Crystal, System, Functional, Remark, ¹⁴N Fermi contact hyperfine constant [MHz], ¹⁴N dipolar HFCC A_dip (A∥ = A_iso + 2A_dip) [MHz]
AlN, "Mg_Al–Ca_Al center, charge -1, spin 1/2, about Cs symmetry, nucleus: N with 4 Al at 1.86 to 1.91 Å, 2.8 Å from the atom with the most spin, mean of 2 alike", r²SCAN on HSE06 geometries, in a test radical the isotropic part was over 25% off the all-electron value, 4.78, 3.00